Calculated properties

indium monoselenide [R3m], (0001) plane strained biaxially by +1.5%, remaining dimensions unchanged by PBE+D3(BJ) → strain energy 2.735 meV/atom, ⟨σ∥⟩ (tension positive) 1.224 GPa
CoAu2Ag [C2/m], -0.8% uniaxial deformation along [100] by EAM (force field) → strain energy 0.415 meV/atom, axial stress under uniaxial loading (tensile positive) -1.082 GPa
CuAl2 [I4/mmm], +1.2% biaxial strain in the (001) plane by EAM (force field) → strain energy 2.101 meV/atom, ⟨σ∥⟩ (tension positive) 2.085 GPa
LiAg3Cl2Br2 [P4mm], -1% uniaxial deformation along [100] by GFN1-xTB (tight binding) → strain energy 0.128 meV/atom, axial stress under uniaxial loading (tensile positive) -0.189 GPa
Mg2Cu [P6222], -1% uniaxial strain along [1-100] by EAM (force field) (remark: doubtful: it relaxed to a cell whose proportions differ from the given one's by over 8%) → strain energy 0.251 meV/atom, axial stress under uniaxial loading (tensile positive) -0.409 GPa
Hg3SSeTe [P3m1], +1.6% biaxial strain in the (0001) plane by PBE → strain energy 3.469 meV/atom, ⟨σ∥⟩ (tension positive) 1.103 GPa
Co3NiSi8 [R-3m], -3% strain along the [1-100] axis, no transverse cell relaxation by PET-OMAD-S (machine-learned potential) → strain energy 11.13 meV/atom, axial stress under uniaxial loading (tensile positive) -9.424 GPa
tin [P63/mmc], biaxially strained by +1.6% in the (11-20) plane by GFN1-xTB (tight binding) → strain energy 4.894 meV/atom, ⟨σ∥⟩ (tension positive) 1.398 GPa